DFT results

## amorphous Si3N4 with 4.3 F and 4.3 NH per nm², surface N atom (bonded to H and Si, and to O of the adsorbate; 0.1 Å below the adsorbate-free surface's top heavy atom) beside reacted O2 (split into O (on N) and O (on Si)), coverage 0.86 per nm²
PBEsol ΔSCF on r2SCAN+rVV10 geometries results
remark: its lab check passed, but had no case like this; one small patch, and a learned potential made the glass; the surface is metastable, as it has a lower form; other products may be lower
core-level N 1s binding energy (from the vacuum level of the adsorbate-free surface, calibrated to one measured line): 405.13 eV
core-level N 1s binding-energy shift (relative to the substrate's own line): 2.19 eV

## fluorinated monoclinic HfO<sub>2</sub>(-111) surface (18.3 F/nm²), N atom (bonded to H and 2 C, and to Hf of the surface) of intact adsorbed HNMe2, coverage 0.76 per nm²
r2SCAN ΔSCF on r2SCAN+rVV10 geometries results
remark: its lab check passed, but had no case like this; the surface is metastable, as it has a lower form; a bond of the surface opens
core-level N 1s binding energy (from the vacuum level of the adsorbate-free surface, calibrated to one measured line): 406.15 eV